First-principles data

TASK run on Si monovacancy near the SiO₂/Si(001) interface (model 3), depth 4.8 Å in Si (interface 2), site coordinated by 4 Si (remark: one site in one model; one charge is only metastable; a nearby site is lower; a lower state of another sort isn't counted; the defect moves or rebonds away from this site; the carrier is trapped on other atoms nearby; not converged with the cell's size; the same calculation in HSE06 missed its lab check) finished: transition level above valence band of Si (-1/-2) = 1.21 eV